First-principles data

Calculations on KAgBrI (R3m) (1.5 GPa) with DFT (PBEsol) yield a calculated energy gap of 2.04 eV.

Calculations on GeC3 (Pmm2) with PBE+D3(BJ) yield a calculated energy gap of 0.69 eV.

With HSE06@PBE, we obtain for BaSi6N8 (Imm2) (-0.5% isotropic strain within the (100) plane) a calculated energy gap of 4.60 eV.

Calculations on PbSrGe2O6 (P4/mmm) with WC yield a calculated energy gap of 0.00 eV.

With GW (G₀W₀@PBE), we obtain for Mg2TiSiO6 (R3) (at 6 GPa) a calculated energy gap of 5.84 eV.

With HSE06@PBE, we obtain for ordered Cd0.25Zn0.75S0.625Se0.375 (P3m1) a calculated energy gap of 1.74 eV.

Calculations on GaBS2 (P-6m2) (-2.4% isotropic strain within the (0001) plane) with HSE06@PBE yield a calculated energy gap of 1.93 eV.

With GW (G₀W₀@PBE), we obtain for ordered Sc0.5In0.25Al0.25N (P2/m) a calculated energy gap of 2.54 eV.